Simulation summary

| Crystal | Space group | Theory | Modulus of rigidity [GPa] | Young's modulus [GPa] |
|---|---|---|---|---|
| Nb₆Fe₇Al₁₆ | No. 225 | r2SCAN meta-GGA | 95 | 233 |
| Hf₃CdB₄ | No. 187 | r2SCAN meta-GGA | 99 | 249 |
| Li₂B₃O₄N | No. 119 | r2SCAN meta-GGA | 119 | 301 |
| YMn2CmO3Se2 | C222 | r2SCAN meta-GGA | 33 | 88 |
| CaSnCl₆ | No. 148 | r2SCAN meta-GGA | 14 | 34 |
| CaCu5-type YFe₅ | - | r2SCAN meta-GGA | 60 | 155 |
| RbFe₂F₆ | No. 62 | r2SCAN+U | 26 | 65 |
| Ta₂Mo₂C₃ | No. 166 | r2SCAN meta-GGA | 160.7 | 409 |